| compound | symmetry | functional | magnetization M [μB per atom] |
|---|---|---|---|
| Li15Hf8N16 | P3m1 | DFT (r2SCAN) | 0.00 |
| Y2CoIn | Cmcm | DFT (r2SCAN) | 0.00 |
| titanium platinum aluminum germanide Ti2Pt3Al2Ge2 | P3m1, No. 156 | DFT (r2SCAN) | 0.00 |
| CdGeLi2S4 | I-4, No. 82 | DFT (r2SCAN) | 0.00 |
| Pb4S5Si | P1, No. 1 | DFT (r2SCAN) | 0.00 |
| Bi3In3O2F14 | Pc | r2SCAN+rVV10 | 0.00 |
| SbSiAsO6 | P312 | r2SCAN+D4 | 0.00 |
| strontium lanthanum aluminum oxide SrLa3Al4O12 | P4/mmm, No. 123 | r2SCANh | 0.00 |
| lithium hafnium titanium oxide Li2Hf2Ti2O9 | P-3c1, No. 165 | DFT (r2SCAN) | 0.00 |
| cesium lithium iodide CsLi2I3 | Cmcm, No. 63 | DFT (r2SCAN) | 0.00 |
| magnesium ruthenium zinc silicide MgRu30Zn4Si | P-1, No. 2 | DFT (r2SCAN) | 0.00 |
| V-Co-Ni compound VCoNi2 | Cmcm, No. 63 | DFT (r2SCAN) | 0.00 |